Calculated properties

hybrid DFT (HSE06) gives a S(N)-Zr(Al) pair in wurtzite aluminum nitride [No. 186] (charge 0, spin 1, about C3v symmetry, nucleus: Zr with 4 N at 2.12 to 2.46 Å and 1 S at 2.43 Å, part of the defect and with the most spin) a Voronoi spin population of the atom of 1.044 electrons, a local s-channel spin population (PAW-sphere projection) of 0.059 electrons, a p contribution to the site's PAW-sphere spin magnetisation of -0.004 electrons, a Nd↑ − Nd↓ in the atom's PAW sphere of 0.688 electrons and a Nf↑ − Nf↓ in the atom's PAW sphere of 0.001 electrons.
r²SCAN ΔSCF predicts that an In atom (neighbours O at 2.05, 2.17, 2.26 and 2.31 Å; H at 1.75 Å; nearest metal Ga at 2.92 Å; 1.75 Å from the defect) at an O vacancy holding one H (charge -1; as H on metal; the missing O was bonded to 2 In and 1 Ga; nearest metals Zn at 1.6 Å, Ga at 1.7 Å, In at 2.3 Å, In at 2.5 Å and In at 3.7 Å) in amorphous indium gallium zinc oxide with an atomic ratio of In:Ga:Zn = 1:2:1 (remark: not checked against measurements; a learned potential made the glass; metals trap two of the electrons, and in HSE06 such forms are almost never as stable as charge +1; without the cell's charged background, about 0.2 eV higher per unit of positive charge) has an EB(In 3d) − ⟨EB(In 3d, defect-free film)⟩ of -0.03 eV.
DFT-PBEsol predicts that NbAl3 [I4/mmm] (D022 structure, in biaxial tension in (100), equal strains in the plane, free along its normal) (remark: past the first instability in r2SCAN) has a true stress averaged over the two in-plane directions at ε_biax = 10% of 16.2 GPa, a true stress averaged over the two in-plane directions at ε_biax = 11% of 16.3 GPa, a true stress averaged over the two in-plane directions at ε_biax = 11.5% of 16.0 GPa and a true stress averaged over the two in-plane directions at ε_biax = 12% of 15.3 GPa.
r²SCAN ΔSCF on r²SCAN+rVV10 geometries gives a Si atom (in Cl3Si; bonded to 3 Cl, and to O of the surface) of reacted SiCl4 (split into Cl3Si (on Hf and O) and Cl (on Hf)) on fluorinated monoclinic HfO2(001), with 7.6 bridging F per nm² (coverage 0.95 per nm²) (remark: not checked against measurements; one of several forms of this termination; the surface is metastable, as it has a lower form; other products may be lower) a Si 2p3/2 core-level shift with respect to Si bound to 4 Cl atoms in gaseous SiCl₄ of -1.04 eV, an initial-state component of the Si 2p3/2 binding energy shift with respect to Si coordinated by 4 Cl atoms in gaseous SiCl₄ of 0.02 eV and a Si 2p3/2 BE shift due to final-state effects, referenced to Si with 4 bonded Cl neighbors in SiCl₄ vapor of -1.06 eV.
r²SCAN molecular dynamics gives one impact of a neutral 50 eV Ar atom on F-passivated 2×1 Si(100) surface with each dimer atom capped by a single F (incident at 75° from the normal, on a line that passes 1.24 Å from F 1.5 Å above the top and 0.74 Å from F 1.5 Å above the top, slab at 0 K) (remark: one trajectory, not a mean) a largest depth attained by Ar along the inward normal from the uppermost host atom (negative above it) of -3.02 Å, a minimum projectile–F separation during the impact of 1.67 Å, a minimum projectile–Si separation during the impact of 3.11 Å, a largest recoil energy imparted to any one silicon atom of the target of 3.51 eV and a largest recoil energy imparted to any one fluorine atom of the target of 3.42 eV.
PBEsol at r²SCAN's lattice predicts that the Pᵢ defect in ZB indium phosphide (charge +1, Cs symmetry, local vibrational mode: the highest of 7 found about its light atoms) has a harmonic vibrational frequency (64-site supercell, single k-point) of 424 cm^-1.
RPBE on rescaled r²SCAN geometries predicts that the Ti_Rh-C_i pair in rhodium [No. 225] (supercell, N_sites = 108) (remark: not checked against measurements) has an Eb of the most stable configuration found (Eb > 0 for attraction) of 0.092 eV.
RPBE ΔSCF on r²SCAN+rVV10 geometries gives a C atom (in C4H10Ga; bonded to 3 H and C; one of 2 alike) of the adsorbed product of the step GaEt3 → GaEt2* + Et* on bare, unpassivated (100) TiN (coverage = 0.86/nm2) (remark: its lab check passed, but had no case like this; the product may have lower forms; the hole is probably overscreened in this small cell; a charge-transfer final state, so the main line may lie higher) a BE(C 1s) relative to the Fermi edge with single-line experimental calibration of 285.55 eV.
HSE06 (partly with r²SCAN force constants) + T-matrix predicts that the Au(Si) defect in 4H-silicon carbide [No. 186] (4H structure, defect on Si_h with net charge -1 and 2 unpaired electrons) (remark: not checked against measurements; the defect's scattering is probably a little low; a charged defect's resonance can depend on the cell's size; leaves out scattering by the defect's spin or reorientation; from a small supercell, whose images affect the defect strongly; the force constants are rough) has a lowest resonance frequency in phonon scattering from the phase shifts, including broad resonances of 2.5 THz.
HSE06 + transition-state theory with r²SCAN prefactors gives interstitial hydrogen in amorphous indium silicon zinc oxide (In:Si:Zn = 3:1:2) (remark: a learned potential made the glass; the activation energy is too high, to judge by measurements on In-Ga-Zn oxides) a standard deviation across samples of the Arrhenius activation energy of defect diffusion, charge state +1, 100 to 400 °C of 0.10 eV.
harmonic transition-state theory on optB88-vdW//rev-vdW-DF2 predicts that the splitting of surface-bound SiH₃Cl into adsorbed SiH₂Cl and one hydrogen adatom on the silicon-terminated (112) face of tetragonal MoSi₂ precovered with 8.1 chlorine atoms per square nanometer (surface cell area 1.24 nm²) (remark: the same calculation in rev-vdW-DF2 missed its lab check on clean surfaces' barriers; the surface itself rearranges; the layer has a lower arrangement that the search missed; the layer rearranges into a higher form than its reference, and a lower one may exist; may include a further rebuilding of the surface) has a log₁₀ of the forward rate constant kf (s⁻¹) at 200 °C of -6.4, a log₁₀ of the forward rate constant kf (s⁻¹) at 300 °C of -3.2 and a log₁₀ of the forward rate constant kf (s⁻¹) at 400 °C of -0.9.
r²SCAN on r²SCAN+rVV10 geometries gives an O atom (in ClMoO2; bonded to Mo, and to Ga of the surface) of reacted MoO2Cl2 (split into ClMoO2 (on Ga and O) and Cl (on Ga)) on bare β-Ga2O3(010) (coverage 0.73 per nm²) (remark: the surface is metastable, as it has a lower form; other products may be lower) a ground-state q_Bader(O) of -0.97 e, a Bader charge of O with the core hole (hole charge included) of -0.64 e and a screening electrons gained by the adsorbate with the core hole (Bader count, which overstates charge transfer) of 0.45.
DFT (r2SCAN) predicts that Re diffusion via vacancies in Mo₃Al [No. 223] (Mo-site substitutional–vacancy pair, vacancy also on the Mo site) (remark: not checked against measurements) has an Eb(solute–vacancy), with Eb > 0 for attraction of 0.16 eV.
r²SCAN+rVV10 predicts that the band of the antisymmetric N-C stretch of CH3 bonded to N (mixed with the rock of CH3 bonded to N; 2 modes per cell) at the reacting site after the step O-SiMe3* + SiH(NMe2)3 → O-SiH(NMe2)2* + SiMe3(NMe2) (earlier: SiMe3(NMe2) binds at O-H and loses NMe2 as HNMe2) on α-cristobalite SiO₂(101) surface with 4.9 single silanol groups per nm² (cell area 1.6 nm²) (remark: not checked against measurements; the product may have lower forms) has an absolute IR intensity A per cell (E-field perpendicular to the surface) of 18 km/mol.
DD-PBE0 on HSE06 geometries gives an Y(Al)-Y(Al) pair in alpha-alumina [No. 167] (charge +2, spin 1, about C1 symmetry, nucleus: O with 4 Al at 1.88 to 2.02 Å, 2.46 Å from the atom with the most spin) a Fermi contact hyperfine coupling a_iso of ¹⁷O of -7.87 MHz, an anisotropic part b of the ¹⁷O hyperfine interaction (A∥ = a_iso + 2b) of -8.11 MHz, an electric quadrupole interaction constant eQV_zz/h of O-17 of -1.29 MHz and a Voronoi spin population of the atom of 0.090 electrons.
r²SCAN ΔSCF on r²SCAN+rVV10 geometries gives a C atom (bonded to O and 2 C, and to O of the surface) of intact adsorbed acetylacetone (enol) on bare (111) surface of cubic bixbyite In₂O₃ (coverage = 0.56/nm2) (remark: at best metastable, as a reacted form is lower) a C 1s core-level binding energy (CLBE, from the surface's pre-adsorption vacuum level, aligned to one measured peak) of 292.83 eV.
DFT (r2SCAN) gives P42/nmc tetragonal HfO₂, Sr on 6.25% of cation sites, compensating O vacancies on 3.12% of O sites (0% biaxial strain relative to the polar phase's (001) plane, lowest-energy orientation for this phase, one Hf₃₀Sr₂O₆₂ SQS cell) (remark: the same calculation in r2SCAN+rVV10 missed its lab check; the tetragonal cell is distorted, and is tetragonal only on average) a total energy difference with respect to the Pca2_1 ferroelectric film of 2.0 meV per formula unit.
hybrid DFT (HSE06) predicts that an O vacancy near the Al₂O₃/In-terminated InP(001) interface (3.3 Å into the amorphous Al2O3 from interface 2, the lower cation-terminated (001) face of InP against Al2O3, at a site bonded to 3 Al) (remark: one site in one model; one charge is only metastable; a nearby site is lower; a lower state of another sort isn't counted; includes a wider rearrangement of the stack; a lower structure may be missing; this method missed its lab check; includes rebonding) has a mass-weighted atomic displacement on charge capture or emission, ΔQ (+2/0) of 17.7 amu^½ Å.
DFT (r2SCAN) predicts that oxygen at the coincidence-lattice interface of aluminum (111) with the titanium-terminated (111) face of TiN (most favourable interstitial site, a single solute atom per 0.90 nm², 13:12 in-plane cell ratio, misoriented by 16.1°, TiN strained -1.7%/-1.7%) (remark: not checked against measurements; an idealized interface, with no sites tried inside the TiN) has a segregation energy from interstitial solution in bulk aluminum (negative when the solute is bound) of -0.44 eV.
BEEF-vdW on rev-vdW-DF2 geometries predicts that an ordered monolayer of the sulfonic acid C18H38O3S (R-SO3H → RSO3* + H*, R = octadecyl, H* on a surface anion) on pristine (10-10) face of GaN (molecular coverage 3.04 nm⁻², 1 per periodic cell) (remark: not checked against measurements) has a grafting energy per molecule from the vapour onto the ungrafted surface (favourable when negative) of -4.81 eV.
binary-encounter-Bethe (BEB) theory on G0W0 levels//ωB97X-D3(BJ) gives gaseous FCO (name: fluoroformyl radical) (remark: not checked against measurements) a peak position of the electron-impact ionization cross section of 107 eV.
RPBE on rescaled r²SCAN geometries predicts that the C_i-N_i defect pair in ruthenium [No. 194] (pair at 2.57 Å in a cell of 96 lattice sites, bridged by 3 host atoms, 6 Ru in the first shell of C, 6 in that of N) (remark: not checked against measurements) has a binding energy (positive for attraction) of -0.360 eV.
DFT (r2SCAN) gives interstitially incorporated Ag in amorphous LaAlO₃ (+1 charge state, average over supercells) (remark: a learned potential made the glass) an atoms-in-molecules charge of Ag at the migration TS of 0.49 e, a total spin moment at the transition state (TS) of the hop of 0.0 μB, a nearest-neighbour distance of Ag at the migration saddle point of 2.14 Å and a glass strain energy at the top of the migration barrier of 1.79 eV.
DFT (r2SCAN) gives interstitially incorporated Nb in amorphous Ta₃₉Al₁₄N₄₇ (optimized from starting points in the largest free-volume pockets, avg. over sites) (remark: a learned potential made the glass) a net Bader charge on Nb in the relaxed resting position of 1.44 e, a Bader volume of Nb at its equilibrium site of 13.2 Å³, a Nb magmom, relaxed site of 0 μB and an equilibrium distance between Nb and the closest atom of 2.08 Å.
ωB97X-D3(BJ) gives the gas-phase ligand exchange VOCl3 + Al(N(CH3)2)3 → VO(N(CH3)2)Cl2 + Al(N(CH3)2)2Cl a R_V–Cl (reacting bond in reactant 1) of 2.12 Å, a Mayer bond order of the first reactant's reacting vanadium–chlorine bond of 1.12, a Hirshfeld charge q_V in reactant 1 of 0.45 e, a d(Al–N) of the reacting bond in the second reactant of 1.78 Å, a Mayer bond order (MBO) of the reactive Al–N bond in the second reactant of 1.11 and a Hirshfeld (stockholder) charge of aluminum in the second reactant of 0.58 e.
HSE06 on r²SCAN geometries gives an O atom (bonded to 3 In and 1 Ga; 3.90 Å from the defect) at an O vacancy (charge +2; the missing O was bonded to 2 In and 1 Ga; nearest metals Ga at 2.0 Å, In at 2.2 Å, In at 2.6 Å, In at 3.0 Å and Ga at 3.4 Å) in amorphous ternary oxide containing indium and gallium in a mole ratio of 2 to 1 (remark: such values missed their lab check; a learned potential made the glass) a ¹⁷O quadrupolar coupling constant C_Q of -2.53 MHz.
r²SCAN+rVV10 on r²SCAN geometries gives cleavage along the (110) plane of cadmium selenide [No. 216] (interlayer spacing 2.17 Å at the cut, mixed Cd/Se termination on both faces) (remark: not checked against measurements) a relaxed work of separation W_sep in the 1×1 surface cell (both surfaces combined) of 0.936 J m-2, a sum of the unrelaxed surface energies of the two cleavage faces (γ1 + γ2) of 1.469 J m-2 and a critical stress σc for rigid cleavage, estimated at the r²SCAN peak-stress opening of 9.06 GPa.
optB88-vdW//rev-vdW-DF2 predicts that the reaction Si2H6* → 2 SiH3* on Ni/Si-terminated NiSi(111) precovered with 0.6 iPr-dad per nm² (1.54 nm² cell, iPr-dad: 1,4-diisopropyl-1,4-diazabutadiene) (remark: not checked against measurements; an adsorbed state may be short-lived) has a reaction energy with each species adsorbed separately of -1.63 eV.
r²SCAN+rVV10 gives a lone phosphorus adatom on monolayer WSe₂ (remark: not checked against measurements) an E_ads (vs. isolated atom, negative = bound) of -0.360 eV.
HSE06 on r²SCAN geometries gives an O atom (bonded to 2 Ga and 2 Zn at 1.99 to 2.13 Å) in amorphous Ga-Zn oxide (Ga:Zn = 2:1) (defect-free, quenched sample 4) (remark: such values missed their lab check; a learned potential made the glass) a ¹⁷O quadrupolar coupling constant C_Q of 2.36 MHz.
r²SCAN+rVV10 gives a capacitor at V = 0 (film: wurtzite Al₀.₆₇Sc₀.₃₃N (0001), both electrodes: TiN (111) with Ti termination) (8 cation planes thick, ordered alloy with zigzag chains of the rarer cation, rock-salt TiN strained to fit the film, single domain, with Al in place of the metal of the electrode's first plane at its top interface, polarized toward the top interface, at the interface that the polarization points away from) (remark: not checked against measurements; the electrode is strained by up to 5.6%) a N_contacts/A for N(film)–Ti(electrode) of 25.3 per nm², a d_min(N_film–Ti_electrode) of 2.23 Å, a mean interfacial bond length between film N and electrode Ti of 2.29 Å, a N_contacts/A for Al(film)–Ti(electrode) of 14.5 per nm², a d_min(Al_film–Ti_electrode) of 2.61 Å and a mean interfacial bond length between film Al and electrode Ti of 2.87 Å.
optB86b-vdW on r²SCAN geometries predicts that the Inᵢ defect in tantalum nitride [No. 187] (remark: not checked against measurements; it pushes an atom of N off its site) has a heat of solution of In from bulk indium of 15.07 eV.